| Compound | Symmetry | System | Theory | Remark | Surface energy γ [J m⁻²] |
|---|---|---|---|---|---|
| La₅Ag₄ | C2/m | (010) face, film thickness 6.0 Å | vdW-DF-cx | doubtful: it includes the strain energy of another functional's geometry | 1.13 |
| Y₃Ir | Pnma | (010) face, film thickness 13.8 Å | optPBE-vdW | doubtful: it includes the strain energy of another functional's geometry | 1.05 |
| Y2NiZn | Fm-3m | (110) surface, 12.1 Å film | GGA-PBEsol | - | 1.15 |
| TiPt3 | I4/mmm | (100) surface, 5.8 Å film | MEAM (force field) | - | 2.83 |
| anticotunnite Li₂O | - | (010) face, film thickness 9.3 Å | rigid-ion Morse (force field) | - | 0.97 |
| ScTi₂Co₃ | P4/mmm | (101) face, film thickness 11.3 Å | r²SCAN | doubtful | 2.47 |
| Na₂ZnPH | P2₁/m | (100) face, film thickness 17.9 Å | HISS | doubtful: it includes the strain energy of another functional's geometry | 0.29 |
| Mo₂Zn | P-3m1 | (10-10) face, film thickness 19.1 Å | r2SCAN+D3(BJ) | - | 3.65 |
| Ca₂CuF₈ | C2/m | (100) face, film thickness 4.4 Å | GGA-PBEsol | - | 0.57 |
| CaBi | P6₃/mmc | (10-10) face, film thickness 8.4 Å | r²SCAN | - | 0.52 |
| Ta₂Mo₃ | P4/mmm | (001) face, film thickness 8.0 Å | GGA-PBEsol | - | 3.96 |
| ZrAgAl | P-62m | (10-10) surface, 11.7 Å film | HSE06 | doubtful: it includes the strain energy of another functional's geometry | 1.89 |
| Au₆In₃Sb₂ | P2₁/c | (010) face, film thickness 11.3 Å | HSE06 | doubtful: it includes the strain energy of another functional's geometry | 0.44 |
| CdZnO₂ | Pna2₁ | (100) face, film thickness 11.8 Å | r2SCAN+rVV10 | - | 1.14 |
| Sr₂AsI | R-3m | (11-20) face, film thickness 9.1 Å | PBEsol+D3 | doubtful: it includes the strain energy of another functional's geometry | 0.80 |
| Ti₂TaNb₃ | P-1 | (100) face, film thickness 10.4 Å | GGA-PBEsol | - | 2.53 |